First-principles data

orthorhombic BaCaAl₈ in Cmmm, #65, Rb substituting for Ba (Rb_Ba), 1 in every 4 substituted
functional: WC
remark: doubtful: it includes the strain energy of another functional's geometry
substitutional energy: 1.71 eV

CoNi3Si8 in P4/mmm, Al substituting for Ni (site 1 of 2), 1 in 12
functional: MACE-MPA-0 (machine-learned potential)
substitutional energy: 2.72 eV

orthorhombic SiSn in Imm2, #44, Mg substituting for Si (Mg_Si) (site 2 of 3), 1 in every 15 substituted
functional: GGA-PBEsol
remark: doubtful: it relaxed to a cell whose proportions differ from the given one's by over 8%
substitutional energy: 0.57 eV

hexagonal InGaS₂ in P6₃mc, #186, Pb substituting for In (Pb_In), 1 in every 8 substituted
functional: r2SCAN+rVV10
remark: doubtful: it includes the strain energy of another functional's geometry
substitutional energy: 1.90 eV

orthorhombic InGaNAs in I2₁2₁2₁, #24, Al substituting for In (Al_In), 1 in every 8 substituted
functional: r²SCAN
substitutional energy: -1.13 eV

hexagonal WMo₂C₃ in P-6m2, #187, Cr substituting for W (Cr_W), 1 in every 4 substituted
functional: r²SCAN
substitutional energy: 0.95 eV

monoclinic Hf₂SSeTe₂ in Cm, #8, As substituting for S (As_S) (site 2 of 2), 1 in every 4 substituted
functional: PBE+D3(BJ)
substitutional energy: 2.09 eV

trigonal Ga₄Se₃S in P3m1, #156, Br substituting for Se (Br_Se) (site 2 of 3), 1 in every 12 substituted
functional: PBE+D3(BJ)
remark: doubtful
substitutional energy: 0.76 eV

Nb2O5 in Pbam, W substituting for Nb, 1 in 8
functional: LDA
remark: doubtful: it includes the strain energy of another functional's geometry
substitutional energy: 2.38 eV

hexagonal Nb₂MoN₃ in P-6m2, #187, Ta substituting for Nb (Ta_Nb), 1 in every 8 substituted
functional: SevenNet-0 (machine-learned potential)
substitutional energy: -0.11 eV

InAlGa2Sb4 in Pmm2, Si substituting for Al, 1 in 4
functional: PET-OMat-S (machine-learned potential)
substitutional energy: 0.97 eV

cubic InBTeF₄ in F-43m, #216, Br substituting for Te (Br_Te), 1 in every 4 substituted
functional: PET-MAD-S 1.6 (machine-learned potential)
substitutional energy: -1.76 eV

rhombohedral TaNbC₂ in R-3m, #166, W substituting for Nb (W_Nb), 1 in every 7 substituted
functional: GGA-PBEsol
substitutional energy: 1.63 eV

fcc Ti, substitutional Sc impurity (Sc_Ti), 1 in every 27 substituted
functional: PET-OMat-S (machine-learned potential)
substitutional energy: 0.40 eV

rhombohedral WTi₃C₄ in R-3m, #166, Ta substituting for Ti (Ta_Ti) (site 2 of 2), 1 in every 12 substituted
functional: PET-OMAD-S (machine-learned potential)
substitutional energy: 0.07 eV

rock-salt TiC in Fm-3m, Mo substituting for Ti, 1 in 16
functional: LDA
remark: doubtful: it includes the strain energy of another functional's geometry
substitutional energy: 1.16 eV

rhombohedral In₃AlO₆ in R3, #146, Si substituting for Al (Si_Al), 1 in every 4 substituted
functional: SCAN
remark: doubtful: it includes the strain energy of another functional's geometry
substitutional energy: 2.35 eV

rhombohedral Sb in R-3m, #166, substitutional Ge impurity (Ge_Sb), 1 in every 32 substituted
functional: r²SCAN
substitutional energy: 0.27 eV

trigonal HfNbS₄ in P-3m1, #164, Ta substituting for Nb (Ta_Nb), 1 in every 4 substituted
functional: PET-OMat-S (machine-learned potential)
remark: doubtful: it includes the strain energy of another functional's geometry
substitutional energy: -0.18 eV

ZrNb3C4 in R-3m, Hf substituting for Nb (site 2 of 2), 1 in 12
functional: GGA-PBE
substitutional energy: -0.89 eV

Pd3P in Pnma, Te substituting for P, 1 in 8
functional: GGA-PBE
remark: doubtful: it includes the strain energy of another functional's geometry
substitutional energy: 1.61 eV

trigonal Ga₃Al₃N₅P in P3m1, #156, Pb substituting for Al (Pb_Al) (site 2 of 3), 1 in every 9 substituted
functional: PET-OMat-S (machine-learned potential)
substitutional energy: 5.21 eV

trigonal GaAl₂N₃ in P3m1, #156, O substituting for N (O_N) (site 5 of 6), 1 in every 24 substituted
functional: WC
remark: doubtful: it includes the strain energy of another functional's geometry
substitutional energy: -0.37 eV

triclinic Ge₃Si₅ in P1, #1, Al substituting for Ge (Al_Ge) (site 1 of 3), 1 in every 12 substituted
functional: PET-OMAD-S (machine-learned potential)
substitutional energy: 0.46 eV